Relaxed structures from a DFT study of Ge on Si's site at the threading edge (a-type) dislocation in SiC (P63mc)

They can include metastable forms and reference structures, such as a clean host or a free molecule. Learned potentials proposed many of the starting structures, and made any amorphous part.

The defect in the dipole's cell (C240GeSi239), relaxed in r2SCAN:
480
Lattice="13.9724 -16.1839 0.0157 16.7774 16.1839 -0.0009 0 0 10.0766" pbc="T T T"
Si 3.001 -3.269 0.005
Si 8.904 -3.326 0.009
Si 11.858 -3.198 0.008
Si 9.959 -0.524 0.007
Si 12.985 -0.452 0.007
Si 16.052 -0.402 0.012
Si 26.469 -0.403 0.014
Si 19.187 -0.274 0.041
Si 23.309 -0.28 0.033
Si 4.047 2.104 0.01
Si 7.663 2.095 0.023
Si 10.873 2.237 0.004
Si 9.021 4.908 0.001
Si 4.802 -0.773 0.076
Si 7.112 -0.799 0.11
C 5.954 -3.471 1.849
C 19.738 2.596 1.828
C 22.646 2.562 1.831
C 14.837 -13.97 1.899
C 13.495 -11.277 1.897
C 16.628 -11.321 1.907
C 10.433 -11.241 1.887
C 9.008 -8.576 1.881
C 12.041 -8.601 1.892
C 15.117 -8.596 1.9
C 18.231 -8.582 1.906
C 21.334 -8.549 1.909
C 7.485 -6.001 1.876
C 10.507 -5.953 1.886
C 13.532 -5.906 1.896
C 16.615 -5.859 1.9
C 19.744 -5.759 1.91
C 22.875 -5.742 1.909
C 8.907 -3.357 1.885
C 3.013 -3.264 1.887
C 11.858 -3.222 1.896
C 14.892 -3.173 1.898
C 18.015 -3.087 1.901
C 24.567 -3.065 1.903
C 21.295 -2.971 1.89
C 7.292 -0.755 1.938
C 4.67 -0.685 1.925
C 1.821 -0.496 1.875
C 10.045 -0.544 1.887
C 13.001 -0.462 1.894
C 16.039 -0.41 1.903
C 26.48 -0.409 1.906
C 29.563 -0.445 1.899
C 23.378 -0.253 1.905
C 19.092 -0.218 1.904
C 4.107 2.092 1.895
C 7.523 2.058 1.904
C 10.804 2.212 1.895
C 13.918 2.288 1.887
C 25.493 2.325 1.877
C 28.505 2.252 1.891
C 16.908 2.365 1.872
C 5.825 4.807 1.893
C 8.99 4.883 1.902
C 12.119 4.972 1.893
C 15.179 5.024 1.884
C 18.16 5.116 1.871
C 24.215 5.063 1.871
C 21.187 5.152 1.878
C 10.469 7.677 1.894
C 13.565 7.698 1.888
C 16.609 7.722 1.881
C 19.648 7.701 1.877
C 22.726 7.661 1.876
C 21.195 10.222 1.874
C 18.168 10.335 1.882
C 12.04 10.395 1.888
C 15.126 10.382 1.885
C 16.801 13.033 1.886
C 13.737 13.066 1.886
Si 13.198 -14.862 2.526
Si 11.918 -12.16 2.523
Si 15.015 -12.188 2.523
Si 10.503 -9.483 2.523
Si 13.564 -9.496 2.525
Si 16.668 -9.504 2.526
Si 19.791 -9.519 2.526
Si 5.946 -6.808 2.521
Si 9.005 -6.845 2.523
Si 12.031 -6.834 2.524
Si 15.091 -6.794 2.526
Si 18.204 -6.736 2.528
Si 21.316 -6.688 2.531
Si 7.454 -4.287 2.515
Si 4.443 -4.245 2.514
Si 10.424 -4.204 2.522
Si 13.414 -4.119 2.525
Si 16.503 -4.05 2.528
Si 26.103 -3.993 2.532
Si 19.687 -3.899 2.536
Si 22.911 -3.896 2.537
Si 5.973 -1.773 2.51
Si 8.731 -1.611 2.522
Si 3.18 -1.504 2.532
Si 11.589 -1.437 2.522
Si 14.597 -1.385 2.525
Si 17.722 -1.303 2.535
Si 24.811 -1.288 2.538
Si 27.959 -1.343 2.53
Si 5.724 0.966 2.469
Si 9.31 1.18 2.506
Si 2.364 1.252 2.504
Si 12.473 1.314 2.516
Si 15.519 1.371 2.519
Si 26.91 1.361 2.524
Si 18.47 1.499 2.514
Si 23.93 1.478 2.522
Si 4.212 3.907 2.5
Si 7.432 3.891 2.501
Si 10.61 4.016 2.511
Si 13.703 4.08 2.515
Si 16.725 4.14 2.514
Si 25.655 4.09 2.519
Si 19.681 4.305 2.522
Si 22.685 4.279 2.525
Si 8.933 6.72 2.516
Si 12.039 6.778 2.517
Si 15.106 6.804 2.517
Si 18.126 6.848 2.518
Si 24.244 6.79 2.52
Si 21.181 6.864 2.521
Si 19.659 9.423 2.52
Si 10.464 9.505 2.517
Si 13.576 9.489 2.517
Si 16.63 9.476 2.519
Si 18.255 12.083 2.52
Si 15.236 12.154 2.517
Si 17.041 14.806 2.515
Ge 21.349 -1.032 2.596
Si 21.183 1.923 2.618
C 5.955 -1.859 4.327
C 21.186 1.794 4.335
C 13.246 -14.867 4.425
C 11.938 -12.169 4.419
C 15.032 -12.191 4.423
C 10.508 -9.495 4.414
C 13.571 -9.503 4.421
C 16.673 -9.506 4.428
C 19.793 -9.53 4.435
C 9.006 -6.857 4.405
C 5.942 -6.816 4.401
C 12.028 -6.847 4.416
C 15.086 -6.801 4.426
C 18.205 -6.739 4.435
C 21.317 -6.695 4.438
C 4.436 -4.272 4.387
C 7.455 -4.317 4.391
C 10.419 -4.229 4.405
C 13.392 -4.135 4.42
C 16.485 -4.058 4.432
C 26.122 -3.997 4.435
C 19.69 -3.885 4.446
C 22.916 -3.896 4.448
C 8.757 -1.687 4.403
C 3.223 -1.525 4.407
C 11.547 -1.463 4.417
C 14.548 -1.406 4.419
C 28.004 -1.353 4.424
C 17.678 -1.315 4.421
C 24.838 -1.292 4.425
C 5.66 1.051 4.414
C 9.283 1.179 4.423
C 2.401 1.257 4.415
C 12.418 1.303 4.42
C 15.461 1.353 4.415
C 23.967 1.446 4.408
C 26.958 1.35 4.417
C 18.42 1.47 4.406
C 4.215 3.918 4.411
C 7.421 3.865 4.415
C 10.594 4.004 4.416
C 13.68 4.064 4.415
C 16.709 4.118 4.411
C 25.665 4.073 4.414
C 19.668 4.29 4.399
C 22.694 4.269 4.401
C 8.926 6.706 4.419
C 12.032 6.768 4.417
C 15.101 6.791 4.412
C 18.119 6.841 4.402
C 24.246 6.788 4.404
C 21.178 6.856 4.398
C 19.655 9.412 4.398
C 10.465 9.498 4.421
C 13.582 9.481 4.415
C 16.635 9.47 4.407
C 15.259 12.145 4.41
C 18.272 12.074 4.4
C 17.09 14.792 4.411
C 21.389 -1.096 4.552
Si 14.868 -13.975 5.046
Si 10.443 -11.255 5.044
Si 13.508 -11.285 5.043
Si 16.633 -11.324 5.04
Si 9.008 -8.585 5.043
Si 12.042 -8.612 5.043
Si 15.116 -8.602 5.044
Si 18.231 -8.589 5.046
Si 21.333 -8.558 5.048
Si 7.48 -6.019 5.042
Si 10.501 -5.97 5.044
Si 13.52 -5.917 5.044
Si 16.605 -5.866 5.047
Si 19.743 -5.762 5.048
Si 22.881 -5.748 5.05
Si 5.95 -3.515 5.045
Si 8.897 -3.412 5.048
Si 3.037 -3.278 5.034
Si 11.828 -3.239 5.043
Si 14.858 -3.185 5.045
Si 4.784 -0.701 5.001
Si 12.933 -0.476 5.047
Si 15.969 -0.416 5.042
Si 26.534 -0.412 5.043
Si 23.351 -0.28 5.035
Si 19.075 -0.23 5.044
Si 7.514 2.017 5.04
Si 4.107 2.107 5.022
Si 10.776 2.205 5.039
Si 28.54 2.241 5.046
Si 13.879 2.272 5.042
Si 16.877 2.34 5.048
Si 25.516 2.3 5.048
Si 22.636 2.529 5.033
Si 19.75 2.553 5.034
Si 5.823 4.797 5.03
Si 8.98 4.861 5.028
Si 12.106 4.959 5.034
Si 15.167 5.008 5.038
Si 18.154 5.105 5.041
Si 21.184 5.135 5.03
Si 24.219 5.058 5.044
Si 10.467 7.665 5.033
Si 13.565 7.688 5.036
Si 16.609 7.714 5.037
Si 19.646 7.692 5.037
Si 22.722 7.652 5.039
Si 21.192 10.208 5.039
Si 18.177 10.328 5.035
Si 12.05 10.39 5.036
Si 15.138 10.376 5.036
Si 16.832 13.025 5.036
Si 13.769 13.062 5.035
Si 17.992 -3.09 5.052
Si 24.591 -3.065 5.054
Si 21.312 -2.934 5.073
Si 7.266 -1.011 5.095
Si 9.976 -0.56 5.064
Si 1.898 -0.503 5.056
Si 29.624 -0.451 5.052
C 14.857 -13.97 6.941
C 13.502 -11.273 6.933
C 16.626 -11.315 6.936
C 10.44 -11.241 6.929
C 9.011 -8.565 6.922
C 12.041 -8.594 6.93
C 15.116 -8.593 6.937
C 18.234 -8.59 6.944
C 21.335 -8.558 6.947
C 7.486 -5.989 6.915
C 10.498 -5.939 6.925
C 13.523 -5.9 6.934
C 16.613 -5.86 6.943
C 19.746 -5.761 6.948
C 22.871 -5.738 6.95
C 5.951 -3.494 6.906
C 3.033 -3.275 6.904
C 8.872 -3.343 6.914
C 11.821 -3.217 6.927
C 14.867 -3.173 6.936
C 18.005 -3.087 6.949
C 5.128 -0.782 6.875
C 6.772 -0.805 6.889
C 2.022 -0.509 6.938
C 9.819 -0.547 6.941
C 12.893 -0.471 6.934
C 29.656 -0.451 6.939
C 15.942 -0.426 6.928
C 26.568 -0.419 6.932
C 18.973 -0.328 6.909
C 23.51 -0.33 6.91
C 4.106 2.11 6.925
C 7.597 2.088 6.936
C 10.816 2.225 6.935
C 28.533 2.247 6.935
C 13.902 2.283 6.933
C 16.897 2.342 6.931
C 25.515 2.309 6.93
C 19.757 2.585 6.897
C 22.643 2.573 6.894
C 5.835 4.788 6.932
C 9.005 4.895 6.924
C 12.123 4.98 6.927
C 15.179 5.023 6.925
C 18.165 5.12 6.917
C 24.217 5.077 6.919
C 21.187 5.189 6.898
C 10.471 7.68 6.929
C 13.569 7.703 6.926
C 16.613 7.729 6.92
C 19.646 7.718 6.912
C 22.726 7.683 6.914
C 21.193 10.23 6.912
C 18.175 10.343 6.915
C 12.043 10.4 6.93
C 15.136 10.389 6.924
C 16.833 13.036 6.919
C 13.759 13.069 6.925
C 24.571 -3.06 6.952
C 21.287 -2.896 6.975
Si 4.574 -2.49 7.545
Si 22.329 0.879 7.549
Si 21.202 3.495 7.544
Si 13.35 -13.051 7.566
Si 16.517 -13.116 7.569
Si 11.991 -10.366 7.564
Si 15.081 -10.395 7.564
Si 18.229 -10.442 7.567
Si 8.972 -10.298 7.564
Si 7.492 -7.702 7.562
Si 10.527 -7.694 7.564
Si 13.569 -7.691 7.564
Si 16.662 -7.681 7.566
Si 19.775 -7.626 7.567
Si 22.875 -7.592 7.569
Si 5.955 -5.177 7.563
Si 8.965 -5.088 7.567
Si 11.972 -5.001 7.563
Si 15.026 -4.971 7.564
Si 18.133 -4.901 7.566
Si 24.474 -4.863 7.569
Si 21.3 -4.789 7.574
Si 7.34 -2.542 7.569
Si 10.252 -2.328 7.564
Si 13.267 -2.26 7.562
Si 16.341 -2.212 7.562
Si 26.229 -2.191 7.567
Si 19.513 -2.082 7.568
Si 23.041 -2.081 7.573
Si 3.749 0.339 7.566
Si 8.097 0.335 7.586
Si 0.545 0.444 7.559
Si 11.253 0.448 7.569
Si 14.325 0.501 7.564
Si 25.132 0.542 7.561
Si 28.186 0.479 7.567
Si 17.343 0.57 7.563
Si 20.124 0.899 7.552
Si 5.844 2.921 7.569
Si 9.141 3.088 7.558
Si 12.301 3.187 7.56
Si 15.348 3.243 7.562
Si 27.07 3.178 7.565
Si 24.139 3.347 7.557
Si 18.267 3.387 7.556
Si 7.395 5.766 7.553
Si 10.531 5.858 7.554
Si 13.627 5.913 7.556
Si 16.648 5.976 7.558
Si 19.662 6.003 7.557
Si 22.72 5.971 7.559
Si 21.188 8.519 7.558
Si 12.02 8.598 7.555
Si 15.096 8.616 7.556
Si 18.139 8.6 7.556
Si 19.722 11.164 7.556
Si 13.622 11.289 7.554
Si 16.694 11.267 7.555
Si 18.412 13.903 7.554
Si 15.363 13.96 7.553
C 8.962 -10.293 9.444
C 7.495 -7.687 9.441
C 5.96 -5.146 9.434
C 8.982 -5.071 9.449
C 4.517 -2.477 9.428
C 7.399 -2.501 9.435
C 3.558 0.365 9.434
C 8.295 0.373 9.443
C 20.418 0.899 9.434
C 22.041 0.883 9.433
C 27.033 3.192 9.45
C 15.39 3.264 9.447
C 24.108 3.35 9.423
C 18.306 3.394 9.421
C 21.206 3.544 9.409
C 16.661 5.983 9.442
C 19.666 6.021 9.436
C 22.724 5.988 9.436
C 21.193 8.531 9.439
C 15.094 8.624 9.448
C 18.136 8.607 9.443
C 19.709 11.17 9.444
C 16.678 11.276 9.448
C 18.362 13.914 9.445
C 15.316 13.968 9.448
C 14.419 -15.728 9.459
C 16.488 -13.107 9.472
C 13.313 -13.04 9.461
C 11.979 -10.356 9.456
C 15.072 -10.388 9.466
C 18.23 -10.444 9.473
C 10.529 -7.685 9.451
C 13.572 -7.68 9.461
C 16.667 -7.674 9.467
C 19.774 -7.617 9.473
C 22.876 -7.587 9.475
C 11.989 -4.985 9.458
C 15.045 -4.957 9.463
C 18.147 -4.89 9.468
C 24.461 -4.856 9.47
C 21.3 -4.792 9.476
C 10.303 -2.304 9.453
C 13.318 -2.243 9.459
C 16.392 -2.196 9.465
C 26.183 -2.183 9.468
C 19.569 -2.075 9.481
C 22.991 -2.079 9.481
C 11.363 0.47 9.452
C 14.419 0.519 9.458
C 28.103 0.488 9.462
C 17.48 0.59 9.457
C 25.007 0.558 9.459
C 5.849 2.879 9.466
C 9.175 3.104 9.466
C 12.343 3.204 9.458
C 7.396 5.767 9.461
C 10.543 5.869 9.459
C 13.641 5.926 9.452
C 12.019 8.606 9.454
C 13.605 11.297 9.45
Si 19.827 2.576 10.05
Si 14.807 -13.966 10.085
Si 13.482 -11.266 10.083
Si 16.611 -11.311 10.086
Si 10.421 -11.231 10.08
Si 9.003 -8.559 10.08
Si 12.038 -8.586 10.082
Si 15.112 -8.586 10.083
Si 18.233 -8.585 10.084
Si 21.335 -8.551 10.087
Si 7.486 -5.968 10.081
Si 10.507 -5.931 10.082
Si 13.535 -5.887 10.082
Si 16.623 -5.848 10.082
Si 19.746 -5.761 10.086
Si 22.872 -5.739 10.086
Si 5.951 -3.431 10.064
Si 14.904 -3.154 10.082
Si 18.036 -3.067 10.081
Si 24.545 -3.046 10.084
Si 21.289 -2.927 10.074
Si 1.892 -0.499 10.068
Si 29.574 -0.442 10.088
Si 13.962 2.299 10.077
Si 25.46 2.324 10.075
Si 28.481 2.256 10.082
Si 16.961 2.364 10.071
Si 22.582 2.562 10.051
Si 5.835 4.786 10.07
Si 12.145 4.992 10.076
Si 15.201 5.038 10.074
Si 18.19 5.123 10.071
Si 24.197 5.074 10.073
Si 21.191 5.205 10.081
Si 10.478 7.688 10.073
Si 13.573 7.713 10.074
Si 16.618 7.733 10.075
Si 19.65 7.731 10.078
Si 22.73 7.693 10.078
Si 18.165 10.347 10.077
Si 21.198 10.25 10.077
Si 12.035 10.409 10.071
Si 15.126 10.396 10.074
Si 16.797 13.046 10.076
Si 13.725 13.081 10.072

The defect in the dipole's cell (C240GeSi239, charge +2), relaxed in r2SCAN:
480
Lattice="13.9724 -16.1839 0.0157 16.7774 16.1839 -0.0009 0 0 10.0766" pbc="T T T"
Si 19.743 -5.734 0.014
Si 8.896 -3.333 0.006
Si 11.841 -3.202 0.007
Si 21.315 -2.866 0.013
Si 9.939 -0.522 0.005
Si 16.006 -0.393 0.008
Si 19.15 -0.263 0.046
Si 4.056 2.109 0.01
Si 7.652 2.103 0.023
Si 10.849 2.246 0.004
Si 9.013 4.921 0.002
Si 4.803 -0.777 0.074
Si 7.106 -0.802 0.107
C 5.954 -3.48 1.845
C 22.604 2.465 1.844
C 19.736 2.562 1.85
C 14.855 -13.968 1.896
C 10.439 -11.25 1.881
C 13.504 -11.276 1.893
C 16.636 -11.311 1.906
C 8.997 -8.604 1.877
C 12.04 -8.606 1.888
C 15.118 -8.59 1.899
C 18.236 -8.557 1.907
C 21.333 -8.52 1.912
C 7.481 -6.018 1.871
C 10.498 -5.967 1.884
C 13.525 -5.906 1.895
C 16.61 -5.846 1.901
C 19.754 -5.705 1.912
C 22.886 -5.71 1.908
C 8.9 -3.364 1.882
C 3.02 -3.275 1.883
C 11.844 -3.226 1.895
C 14.875 -3.167 1.9
C 17.997 -3.058 1.905
C 24.62 -3.062 1.892
C 7.286 -0.753 1.936
C 4.673 -0.688 1.924
C 1.837 -0.497 1.872
C 10.028 -0.54 1.885
C 12.969 -0.456 1.891
C 15.984 -0.393 1.898
C 26.534 -0.408 1.892
C 29.593 -0.446 1.893
C 23.453 -0.296 1.882
C 18.939 -0.14 1.885
C 4.118 2.095 1.895
C 7.517 2.064 1.905
C 10.781 2.22 1.895
C 13.884 2.297 1.886
C 25.515 2.314 1.864
C 28.528 2.251 1.884
C 16.857 2.39 1.869
C 5.826 4.824 1.894
C 8.982 4.899 1.902
C 12.106 4.982 1.892
C 15.164 5.031 1.882
C 24.198 5.013 1.867
C 18.167 5.089 1.874
C 21.187 5.119 1.867
C 22.724 7.635 1.87
C 10.467 7.694 1.894
C 13.566 7.7 1.886
C 16.618 7.705 1.88
C 19.654 7.677 1.873
C 21.199 10.204 1.869
C 18.178 10.319 1.878
C 12.055 10.396 1.885
C 15.14 10.372 1.882
C 16.819 13.025 1.882
C 13.767 13.062 1.882
C 21.367 -2.82 1.952
Si 13.225 -14.861 2.522
Si 11.932 -12.16 2.519
Si 15.027 -12.185 2.521
Si 10.504 -9.491 2.519
Si 13.567 -9.496 2.523
Si 16.672 -9.494 2.526
Si 19.791 -9.501 2.527
Si 8.996 -6.866 2.519
Si 5.946 -6.829 2.516
Si 12.024 -6.84 2.522
Si 15.085 -6.792 2.526
Si 18.204 -6.711 2.529
Si 21.32 -6.657 2.529
Si 4.447 -4.26 2.511
Si 7.449 -4.301 2.512
Si 10.411 -4.215 2.521
Si 13.396 -4.124 2.525
Si 16.483 -4.047 2.529
Si 26.144 -4 2.527
Si 22.967 -3.87 2.519
Si 19.683 -3.835 2.531
Si 5.971 -1.782 2.51
Si 8.719 -1.619 2.522
Si 3.189 -1.514 2.53
Si 11.561 -1.442 2.522
Si 14.548 -1.384 2.521
Si 17.646 -1.287 2.52
Si 24.918 -1.295 2.516
Si 28.01 -1.348 2.524
Si 5.732 0.963 2.468
Si 9.287 1.184 2.506
Si 2.383 1.251 2.502
Si 12.435 1.322 2.515
Si 15.467 1.388 2.513
Si 26.948 1.363 2.517
Si 18.389 1.538 2.497
Si 23.977 1.466 2.51
Si 21.13 1.684 2.542
Si 4.218 3.913 2.5
Si 7.426 3.901 2.501
Si 10.595 4.026 2.512
Si 13.682 4.092 2.515
Si 25.668 4.08 2.511
Si 16.702 4.156 2.51
Si 22.661 4.217 2.507
Si 19.694 4.271 2.514
Si 8.929 6.737 2.516
Si 12.035 6.788 2.516
Si 15.104 6.807 2.516
Si 18.136 6.828 2.515
Si 21.184 6.837 2.515
Si 24.233 6.755 2.513
Si 19.666 9.404 2.516
Si 10.475 9.52 2.515
Si 13.589 9.486 2.514
Si 16.644 9.462 2.516
Si 15.262 12.143 2.514
Si 18.268 12.07 2.517
Si 17.066 14.799 2.512
Si 21.766 -0.971 2.565
C 5.95 -1.873 4.325
C 21.714 -0.283 4.324
C 13.274 -14.868 4.421
C 11.952 -12.169 4.414
C 15.045 -12.189 4.421
C 10.512 -9.498 4.409
C 13.574 -9.503 4.419
C 16.677 -9.498 4.428
C 19.794 -9.513 4.436
C 8.995 -6.882 4.401
C 12.022 -6.852 4.413
C 5.939 -6.847 4.396
C 15.079 -6.801 4.425
C 18.2 -6.724 4.437
C 21.316 -6.662 4.438
C 4.439 -4.292 4.383
C 7.448 -4.335 4.388
C 10.404 -4.243 4.403
C 13.371 -4.14 4.419
C 16.452 -4.061 4.434
C 26.15 -3.996 4.429
C 19.616 -3.869 4.429
C 22.972 -3.856 4.423
C 8.741 -1.695 4.4
C 3.229 -1.538 4.403
C 11.514 -1.469 4.415
C 14.482 -1.41 4.414
C 28.052 -1.359 4.417
C 17.55 -1.344 4.404
C 24.931 -1.284 4.405
C 5.675 1.048 4.414
C 9.262 1.181 4.423
C 2.42 1.253 4.414
C 12.387 1.308 4.42
C 21.234 1.335 4.363
C 15.418 1.369 4.416
C 26.998 1.353 4.41
C 18.339 1.506 4.405
C 24.057 1.493 4.394
C 4.222 3.922 4.41
C 7.417 3.874 4.415
C 10.581 4.013 4.416
C 13.665 4.075 4.415
C 16.691 4.129 4.407
C 25.687 4.079 4.404
C 19.717 4.157 4.394
C 22.661 4.174 4.383
C 8.922 6.723 4.419
C 24.231 6.739 4.398
C 12.026 6.78 4.416
C 15.099 6.792 4.41
C 18.142 6.787 4.4
C 21.177 6.807 4.393
C 16.65 9.444 4.404
C 19.662 9.383 4.394
C 10.467 9.52 4.421
C 13.589 9.48 4.412
C 15.281 12.131 4.406
C 18.284 12.055 4.396
C 17.114 14.782 4.407
Si 14.891 -13.974 5.044
Si 10.46 -11.25 5.039
Si 13.52 -11.284 5.041
Si 16.642 -11.32 5.04
Si 8.999 -8.612 5.037
Si 12.042 -8.615 5.041
Si 15.115 -8.602 5.044
Si 18.231 -8.583 5.048
Si 21.331 -8.547 5.05
Si 7.474 -6.038 5.038
Si 10.488 -5.985 5.04
Si 13.508 -5.922 5.044
Si 5.947 -3.529 5.043
Si 8.884 -3.422 5.046
Si 3.045 -3.292 5.031
Si 11.805 -3.246 5.043
Si 14.823 -3.189 5.048
Si 4.783 -0.71 5
Si 29.662 -0.453 5.049
Si 26.607 -0.406 5.039
Si 23.557 -0.192 5.02
Si 7.5 2.019 5.038
Si 4.119 2.106 5.021
Si 10.747 2.212 5.039
Si 28.575 2.243 5.042
Si 13.834 2.288 5.044
Si 25.578 2.33 5.042
Si 22.644 2.446 5.023
Si 5.824 4.805 5.031
Si 8.969 4.871 5.029
Si 12.089 4.97 5.035
Si 15.15 5.021 5.038
Si 18.179 5.045 5.037
Si 24.209 5.007 5.032
Si 21.187 5.088 5.029
Si 22.718 7.622 5.034
Si 10.463 7.676 5.035
Si 13.565 7.693 5.035
Si 16.624 7.687 5.034
Si 19.655 7.664 5.034
Si 21.195 10.188 5.035
Si 18.189 10.31 5.032
Si 12.066 10.395 5.035
Si 15.156 10.361 5.033
Si 16.853 13.015 5.032
Si 13.804 13.057 5.031
Si 16.588 -5.868 5.05
Si 19.733 -5.766 5.056
Si 22.884 -5.739 5.057
Si 17.93 -3.099 5.065
Si 24.649 -3.044 5.053
Ge 21.281 -2.949 5.097
Si 7.253 -1.015 5.094
Si 9.947 -0.56 5.064
Si 1.915 -0.508 5.054
Si 12.876 -0.47 5.05
Si 15.834 -0.388 5.057
Si 18.627 -0.136 5.132
Si 16.81 2.386 5.057
Si 19.79 2.409 5.053
C 14.875 -13.969 6.938
C 13.51 -11.272 6.93
C 16.634 -11.308 6.935
C 10.448 -11.246 6.923
C 9.004 -8.585 6.916
C 12.04 -8.598 6.927
C 15.116 -8.589 6.936
C 18.234 -8.573 6.946
C 21.333 -8.537 6.948
C 7.481 -6.005 6.911
C 10.489 -5.95 6.921
C 13.515 -5.9 6.933
C 16.605 -5.852 6.945
C 5.949 -3.503 6.904
C 8.863 -3.352 6.912
C 3.038 -3.287 6.9
C 11.805 -3.221 6.926
C 14.847 -3.168 6.936
C 24.596 -3.051 6.944
C 5.128 -0.788 6.873
C 6.765 -0.809 6.888
C 2.038 -0.513 6.935
C 9.798 -0.547 6.941
C 12.859 -0.467 6.934
C 29.684 -0.454 6.935
C 15.896 -0.414 6.933
C 26.607 -0.417 6.925
C 18.926 -0.322 6.913
C 23.562 -0.321 6.896
C 4.115 2.113 6.925
C 7.587 2.093 6.936
C 10.795 2.233 6.935
C 28.554 2.248 6.93
C 13.876 2.294 6.934
C 25.537 2.309 6.924
C 16.871 2.356 6.934
C 19.762 2.54 6.9
C 22.636 2.531 6.88
C 5.835 4.802 6.933
C 8.996 4.908 6.924
C 12.111 4.99 6.927
C 15.171 5.027 6.924
C 24.209 5.046 6.908
C 18.174 5.093 6.911
C 21.187 5.155 6.893
C 10.468 7.696 6.929
C 13.57 7.706 6.925
C 16.622 7.712 6.916
C 19.651 7.696 6.908
C 22.724 7.66 6.908
C 21.196 10.214 6.908
C 18.184 10.328 6.911
C 12.053 10.405 6.927
C 15.149 10.379 6.92
C 16.849 13.027 6.915
C 13.782 13.065 6.919
C 19.745 -5.732 6.955
C 22.87 -5.708 6.954
C 17.984 -3.076 6.954
C 21.282 -2.823 7.037
Si 4.575 -2.497 7.543
Si 22.338 0.842 7.545
Si 24.142 3.322 7.547
Si 21.206 3.468 7.543
Si 15.387 13.958 7.549
Si 16.53 -13.112 7.568
Si 13.369 -13.048 7.564
Si 11.998 -10.368 7.561
Si 15.087 -10.392 7.563
Si 18.231 -10.432 7.568
Si 8.971 -10.317 7.556
Si 7.489 -7.717 7.557
Si 10.521 -7.706 7.56
Si 13.565 -7.693 7.563
Si 16.657 -7.676 7.567
Si 19.773 -7.613 7.573
Si 22.875 -7.579 7.572
Si 5.954 -5.187 7.559
Si 8.957 -5.098 7.564
Si 11.959 -5.007 7.561
Si 15.011 -4.97 7.566
Si 18.117 -4.895 7.573
Si 24.493 -4.854 7.566
Si 21.3 -4.776 7.594
Si 7.335 -2.547 7.566
Si 10.235 -2.33 7.563
Si 13.24 -2.259 7.563
Si 16.306 -2.206 7.569
Si 26.267 -2.186 7.562
Si 19.479 -2.074 7.59
Si 23.088 -2.059 7.57
Si 3.758 0.339 7.565
Si 8.081 0.338 7.585
Si 0.568 0.445 7.556
Si 11.221 0.455 7.57
Si 14.273 0.516 7.572
Si 25.181 0.548 7.556
Si 28.223 0.482 7.563
Si 17.265 0.603 7.587
Si 20.121 0.869 7.565
Si 5.843 2.928 7.569
Si 9.124 3.097 7.558
Si 12.274 3.198 7.561
Si 27.092 3.179 7.562
Si 15.317 3.258 7.567
Si 18.266 3.371 7.554
Si 7.39 5.778 7.555
Si 10.52 5.869 7.555
Si 13.617 5.92 7.556
Si 16.653 5.963 7.554
Si 19.667 5.985 7.554
Si 22.721 5.951 7.553
Si 21.191 8.505 7.554
Si 12.024 8.603 7.554
Si 15.105 8.608 7.553
Si 18.148 8.586 7.553
Si 19.728 11.154 7.552
Si 13.64 11.286 7.551
Si 16.708 11.259 7.551
Si 18.425 13.898 7.551
C 8.957 -10.313 9.438
C 7.492 -7.702 9.436
C 10.522 -7.697 9.448
C 5.959 -5.156 9.43
C 8.976 -5.079 9.446
C 4.52 -2.482 9.425
C 7.395 -2.504 9.433
C 3.567 0.369 9.432
C 8.283 0.379 9.442
C 25.043 0.554 9.448
C 22.05 0.849 9.428
C 20.413 0.875 9.441
C 27.049 3.187 9.444
C 15.367 3.269 9.448
C 24.104 3.32 9.419
C 18.304 3.375 9.422
C 21.206 3.516 9.409
C 16.665 5.968 9.44
C 19.669 6.001 9.431
C 22.723 5.966 9.429
C 21.196 8.516 9.435
C 15.103 8.615 9.446
C 18.143 8.593 9.44
C 19.715 11.16 9.441
C 13.621 11.294 9.447
C 16.69 11.269 9.445
C 18.374 13.911 9.442
C 15.336 13.967 9.444
C 14.438 -15.726 9.456
C 16.499 -13.1 9.471
C 13.328 -13.039 9.458
C 11.983 -10.36 9.452
C 15.077 -10.382 9.464
C 18.233 -10.426 9.474
C 13.569 -7.679 9.459
C 16.664 -7.662 9.469
C 19.775 -7.589 9.477
C 22.876 -7.563 9.476
C 11.979 -4.988 9.456
C 15.035 -4.951 9.463
C 18.138 -4.871 9.473
C 24.478 -4.847 9.466
C 21.306 -4.744 9.501
C 10.292 -2.304 9.452
C 13.3 -2.239 9.46
C 16.37 -2.184 9.467
C 26.214 -2.182 9.46
C 19.551 -2.054 9.5
C 23.03 -2.069 9.471
C 11.341 0.477 9.451
C 14.386 0.529 9.459
C 28.132 0.489 9.455
C 17.44 0.6 9.457
C 5.849 2.891 9.467
C 9.162 3.116 9.466
C 12.322 3.213 9.458
C 7.393 5.789 9.462
C 10.535 5.884 9.459
C 13.634 5.929 9.45
C 12.023 8.612 9.452
Si 22.58 2.529 10.047
Si 14.825 -13.962 10.083
Si 13.49 -11.264 10.081
Si 16.617 -11.303 10.086
Si 10.429 -11.235 10.075
Si 8.998 -8.575 10.075
Si 12.036 -8.59 10.079
Si 15.111 -8.582 10.082
Si 18.232 -8.569 10.086
Si 21.334 -8.531 10.089
Si 7.482 -5.98 10.076
Si 10.498 -5.941 10.079
Si 13.524 -5.889 10.081
Si 16.612 -5.842 10.083
Si 22.886 -5.719 10.086
Si 5.95 -3.438 10.06
Si 3.008 -3.277 10.078
Si 14.88 -3.152 10.083
Si 18.012 -3.056 10.084
Si 24.587 -3.045 10.074
Si 1.908 -0.5 10.065
Si 12.951 -0.449 10.082
Si 26.515 -0.402 10.078
Si 29.603 -0.442 10.082
Si 23.372 -0.286 10.077
Si 13.93 2.31 10.077
Si 25.483 2.321 10.063
Si 28.505 2.257 10.077
Si 16.93 2.378 10.068
Si 19.823 2.559 10.054
Si 5.834 4.8 10.071
Si 12.132 5.002 10.076
Si 15.19 5.044 10.073
Si 18.192 5.111 10.071
Si 24.195 5.051 10.065
Si 21.193 5.186 10.072
Si 10.479 7.701 10.073
Si 13.576 7.715 10.072
Si 16.626 7.723 10.072
Si 19.656 7.717 10.073
Si 22.73 7.677 10.072
Si 21.201 10.238 10.073
Si 18.175 10.336 10.073
Si 12.052 10.41 10.068
Si 15.141 10.389 10.071
Si 16.815 13.04 10.072
Si 13.755 13.077 10.067
